InN (indium mononitride), uniaxially strained by -2.4% along [11-20] by vdW-DF2 -> lowest optical phonon at the zone centre (negative if imaginary) 81.28 cm⁻¹